## the second transition state in the aqueous cleavage of the Ti-O bond of Ti(OH)3-OTi(OH)3 (a cluster model of TiO2) by F⁻, 4 further explicit waters, etchant at 1 mol/L, a path on which the metal first binds the new group; at this point: Ti-O breaks
ωB97M-V/SMD//B3LYP-D4 results
Ti-O WBO (bond to leaving group): 0.08
IAO atomic charge at the Ti centre: 1.41 e
IAO partial charge of the leaving oxygen atom: -0.72 e